When the (010) surface of Ti3O3N2 in Cmcm is calculated with r2SCAN meta-GGA, the surface formation energy is 1.0 J m-2.